DFT results

Compound	Space group	System	Functional	Remark	Lowest eigenvalue of the saddle-point elastic dipole tensor relative to the orientation-averaged ground state (positive for lattice expansion) [eV]	Intermediate principal value of the saddle-point elastic dipole tensor relative to the orientation-averaged ground state (positive = expansive) [eV]	Largest principal value of the saddle-point elastic dipole tensor relative to the orientationally averaged ground-state dipole tensor (positive for lattice expansion) [eV]
MnP-type NiSi	No. 62	Co–vacancy pair moving on the Ni sublattice, path: the lowest for long-range travel along one line	DFT-r2SCAN	a rival form or path lies close; not checked against measurements	-1.5	2.1	12.3
θ-Al2O3	No. 12	Na_i migration, path: the lowest for long-range travel along one line, charge +1	DFT-PBEsol	a rival form or path lies close; not checked against measurements	-1.0	2.6	3.5
face-centered cubic Ir	-	vanadium–vacancy pair moving on the Ir sublattice, path: the lowest for long-range travel	DFT-r2SCAN	a rival form or path lies close; the same calculation in PBEsol missed its lab check	-0.3	5.6	17.5
4H-SiC	-	O_i migration, path: the lowest for long-range travel within one plane, charge -2	DFT-HSE06	unreliable, as a carrier is only weakly bound; not checked against measurements	-5.7	-0.4	14.2
rock-salt ZrN	No. 225	O–vacancy pair moving on the N sublattice, path: the lowest for long-range travel	DFT-r2SCAN	a rival form or path lies close; not checked against measurements	3.7	11.2	21.1
monoclinic HfO2	P21/c	Ni migration by the interstitial mechanism, path: the lowest for long-range travel within one plane, charge 0	DFT-HSE06	not checked against measurements	0.6	14.4	16.1
diamond cubic Si	-	N–vacancy pair moving on the Si sublattice, path: the lowest for long-range travel, charge -1	DFT-PBEsol	the same calculation in r2SCAN missed its lab check	-14.9	4.7	16.9
ZrSiO4	I41/amd	C migration by the interstitial mechanism, path: the lowest for long-range travel along one line, charge +4	DFT-r2SCAN	a rival form or path lies close; not checked against measurements	-11.3	5.4	10.2
m-ZrO2	-	F–vacancy pair moving on the O sublattice, path: the lowest for long-range travel within one plane, charge +3	DFT-PBEsol	the pair may not be bound; a rival form or path lies close; not checked against measurements	-8.1	-1.7	1.5
rutile SnO2	No. 136	Cu_i migration, path: the lowest for long-range travel along one line, charge +1	DFT-r2SCAN	not checked against measurements	-1.9	-1.9	-1.4
wurtzite AlN	No. 186	Ca_i migration, path: the lowest for long-range travel within one plane, charge +2	DFT-PBEsol	not checked against measurements	-6.5	-6.2	7.3
hexagonal GaN	-	Na_i migration, path: the lowest for long-range travel along one line, charge +1	DFT-r2SCAN	not checked against measurements	-2.0	9.8	9.8
hafnon (HfSiO4)	-	Ga_i migration, path: the lowest for long-range travel along one line, charge +1	DFT-HSE06	not checked against measurements	-0.8	-0.1	6.7
bixbyite In2O3	Ia-3	Cu migration by the interstitial mechanism, path: the lowest for long-range travel, charge +2	DFT-r2SCAN	a rival form or path lies close; the supercell may bias an open shell's anisotropy; not checked against measurements	3.4	4.6	7.5
zinc-blende SiGe	No. 216	Pt_i migration, an ordered alloy, path: the lowest for long-range travel, charge 0	DFT-r2SCAN	not checked against measurements	-5.2	-4.9	3.4
ZrHfO4	No. 7	N_i migration, an ordered alloy, path: the lowest for long-range travel along one line, charge +3	DFT-PBEsol	a rival form or path lies close; not checked against measurements	-12.2	1.3	11.2
zinc-blende GaAs	F-43m	Mn migration by the interstitial mechanism, path: the lowest for long-range travel, charge +2	DFT-r2SCAN	this method missed its lab check	0.3	2.4	2.4
β-Si3N4	P63/m	P migration by the interstitial mechanism, path: the lowest for long-range travel along one line, charge +1	DD-r2SCAN	a rival form or path lies close; not checked against measurements	-3.3	-2.2	4.8
Cu2O	No. 224	H_i migration, path: the lowest for long-range travel, charge +1	DFT-r2SCAN	not checked against measurements	0.7	1.2	1.4
W	No. 229	Co–vacancy pair moving on the W sublattice, path: the lowest for long-range travel	DFT-r2SCAN	the same calculation in PBEsol missed its lab check	-5.9	2.6	3.1
Cu	No. 225	Pd–vacancy pair moving on the Cu sublattice, path: the lowest for long-range travel	DFT-PBEsol	a rival form or path lies close; this method missed its lab check	-3.5	0.7	5.6
WC-type TaN	-	Ti–vacancy pair moving on the Ta sublattice, path: the lowest for long-range travel within one plane	DFT-PBEsol	not checked against measurements	-0.6	1.4	17.0
CuAu-type GaInAs2	-	Li_i migration, an ordered alloy, path: the lowest for long-range travel within one plane, charge +1	DFT-PBEsol	a rival form or path lies close; not checked against measurements	-0.5	1.1	2.0
zinc-blende BN	-	C_i migration, path: the lowest for long-range travel, charge +2	DFT-PBEsol	not checked against measurements	-11.2	-3.7	17.6